DFT results

Compound	System	Theory	Remark	Total energy relative to the ferroelectric orthorhombic phase (Pca21) [meV per formula unit]
dual cation-doped m-Hf0.5Zr0.5O2 (P21/c) with Al on 3.12% and Ga on 3.12% of cation sites and charge-compensating vacancies on 1.56% of O sites	σ = 0, single SQS configuration, Hf15Zr15AlGaO63	DFT-PBEsol	not checked against measurements	-54.2